| formula | space group | method | remark | electron effective mass [m_e] |
|---|---|---|---|---|
| triclinic KRbZrClI₃Br₂ | P1 | PBEsol | doubtful | 1.25 |